Calculated properties

Be3ZnTe4 (space group P-43m, cubic)
functional: hybrid DFT (HSE06)
calculated Eg (direct): 2.70 eV

(102) ZnZr2 surface (space group I4/mmm, tetragonal)
functional: DFT (r2SCAN)
electron work function: 3.74 eV

NdCoZn4 (space group P-6m2)
functional: DFT (r2SCAN)
crystal density: 7.75 g/cm^3
decomposition energy (negative if stable): 71 meV/atom
density of states at the Fermi level: 0.46 per eV per atom

Sn5GaCo3 (space group C2/m, monoclinic)
functional: DFT (r2SCAN)
modulus of rigidity (G): 47 GPa
Young's modulus: 119 GPa

Mg3K4H10 (space group I4/mmm, tetragonal)
functional: r²SCAN+rVV10
crystal density: 1.71 g/cm^3
decomposition energy (negative if stable): 0 meV/atom
atomisation energy per atom: 2.29 eV per atom

BaCaBiF7 (space group P21/c), (11-1) surface
functional: r²SCAN+rVV10
remark: perhaps lowered by a distortion
specific surface energy: 0.52 J/m^2

Ru7Sc4Ge6 (space group Im-3m, cubic)
functional: DFT (r2SCAN)
crystal density: 8.24 g/cm^3
decomposition energy (negative if stable): 12 meV/atom
atomisation energy per atom: 5.56 eV per atom
density of states at the Fermi level: 0.67 per eV per atom

Ba2SrZn2P4 (space group C2/m)
functional: LAK
calculated Eg (direct): 0.45 eV
calculated Eg (with SOC): 0.40 eV

Sr4Cu2O7 (space group P21/c)
functional: r²SCAN+U+rVV10
ΔHf: -2.24 eV per atom

Sc2TeSe (space group R3m, rhombohedral)
functional: DFT (r2SCAN)
net magnetization: 0.00 μB/atom

MgWN2 (space group P63/mmc)
functional: DFT (r2SCAN)
net magnetization: 0.00 μB/atom

MgBa2P2 (space group Cmc21, orthorhombic)
functional: hybrid DFT (HSE06)
calculated VBM–CBM gap: 1.57 eV

(100) MoMgBa2O6 surface (space group Fm-3m, cubic)
functional: DFT (r2SCAN)
specific surface energy: 1.17 J/m^2

C3H6ON2 (space group I41/a)
functional: hybrid DFT (HSE06)
calculated VBM–CBM gap: 6.56 eV

La16Al13 (space group P-62m)
functional: DFT-PBEsol
calculated VBM–CBM gap: 0.00 eV

Ba6N3Br2F (space group C2/m, monoclinic)
functional: DFT (r2SCAN)
K0: 43 GPa

Pd3Mn2 (space group Cmmm, orthorhombic)
functional: DFT (r2SCAN)
net magnetization: 0.00 μB/atom

NbInO3 (space group R-3, rhombohedral)
functional: hybrid DFT (HSE06)
calculated Eg (direct): 2.04 eV
calculated Eg (with SOC): 1.52 eV

Li5GaF8 (space group Cmmm)
functional: hybrid DFT (HSE06)
calculated Eg (direct): 9.47 eV
calculated Eg (with SOC): 9.34 eV

CrF3 (space group Imma)
functional: r²SCAN+U
ΔHf: -3.03 eV per atom
experiment: CrF3 (hexagonal, R-3c): formation enthalpy = -1159 kJ/mol (298 K)

ZnCdS2 (space group P-4m2, tetragonal)
functional: hybrid DFT (HSE06)
calculated Eg (direct): 2.52 eV
crystal density: 4.45 g/cm^3
decomposition energy (negative if stable): 18 meV/atom

InYSe2 (space group R-3m, rhombohedral)
functional: hybrid DFT (HSE06)
calculated VBM–CBM gap: 1.17 eV

NaTeF5 (space group Pnma, orthorhombic)
functional: hybrid DFT (HSE06)
calculated Eg (direct): 6.88 eV

Fe2Sr3O5Br2 (space group I4/mmm, tetragonal), transition: Néel
functional: HSE06 fit to orders
Néel temperature in the mean-field approximation from a fit to HSE06 energies of magnetic configurations: 1000 K
Curie–Weiss temperature ΘCW from a spin-model fit to HSE06 energies of magnetic orders: -1133 K
magnon bandwidth from HSE06 energy mapping: 102 meV
spin-wave velocity (HSE06, total-energy mapping): 34.8 km/s

VAlO3 (space group P-1, triclinic)
functional: r²SCAN+U
modulus of rigidity (G): 85 GPa
Young's modulus: 222 GPa

HgP (space group R-3m)
functional: AFQMC on cohesion (with the RPA's size correction)
auxiliary-field QMC cohesive energy E_coh: 2.02 eV per atom
correlation share of E_coh: 88.6 %

Os2Y2Sr3BaO12 (space group Pn-3, cubic)
functional: DFT (r2SCAN)
crystal density: 6.80 g/cm^3
decomposition energy (negative if stable): 9 meV/atom
atomisation energy per atom: 6.05 eV per atom

PbMg2Cl6 (space group P-31m)
functional: DFT (r2SCAN)
remark: without LO-TO splitting
maximum zone-center phonon frequency (no LO-TO splitting): 285 cm⁻¹

Th5AsS4 (space group Immm, orthorhombic)
functional: DFT (r2SCAN)
modulus of rigidity (G): 41.4 GPa
Young's modulus: 111 GPa

Nb3B2 (space group P4/mbm, tetragonal), temperature: melting, phases: both
functional: ab initio molecular dynamics (r²SCAN, at a learned potential's melting point)
remark: with its light atoms made heavier
AIMD mean atomic diffusivity in the liquid at the calculated Tm: 2.5 10⁻⁵ cm²/s

(111) Co3Mo3C surface (space group Fd-3m, cubic)
functional: DFT (r2SCAN)
specific surface energy: 2.50 J/m^2

Lu2MnSe4 (space group Fd-3m)
functional: DFT (r2SCAN)
K0: 60 GPa